DFT results

Ag4Al (space group C2/m); PET-MAD-S 1.6 (machine-learned potential); wavenumber of the lowest-lying optical phonon at the Brillouin zone centre (negative if imaginary) 70.98 cm-1
SrAu2Ga (space group C2/m, no. 12), in the unit cell of SrCu2Ga; HISS; wavenumber of the lowest-lying optical phonon at the Brillouin zone centre (negative if imaginary) 76.06 cm-1
tetracobalt nitride (space group Pm-3m, no. 221); SevenNet-l3i5 (machine-learned potential); wavenumber of the lowest-lying optical phonon at the Brillouin zone centre (negative if imaginary) 90.12 cm-1
CaRhP (space group I41md); MACE-MPA-0 (machine-learned potential); wavenumber of the lowest-lying optical phonon at the Brillouin zone centre (negative if imaginary) 83.19 cm-1